Within DD-r²SCAN + one-dimensional multiphonon theory with HSE06 coupling, P on O's site in wurtzite ZnO in P63mc (net spin 1 μB at charge 0 and 0 μB at charge -1) (remark: other routes probably dominate; such values missed their lab check badly, and real capture can be far faster) is found to have an electron-capture cross section of the 0 charge state at 300 K, direct multiphonon process of 9e-19 cm².

Within HSE06 + one-dimensional multiphonon theory, Zn substituting for Ti in anatase TiO2 in No. 141 (net magnetization 1 μB (q = -1), 0 μB (q = -2)) (remark: one charge is never the lowest (negative U); the host also self-traps holes; from an extrapolated curve; near or past the s-wave limit, so it only shows fast capture; such values missed their lab check badly, and real capture can be far faster) is found to have a direct multiphonon hole capture cross-section at 300 K, charge state -2 of 5.4e-14 cm², a direct multiphonon hole capture cross-section at 150 K, charge state -2 of 1.1e-13 cm², a direct multiphonon hole capture cross-section at 450 K, charge state -2 of 3.5e-14 cm², a direct multiphonon rate coefficient for hole capture at T = 300 K into the defect with initial charge q = -2 of 5.2e-07 cm³/s and an Ea(σp) near 300 K, q = -2 before capture of -0.03 eV.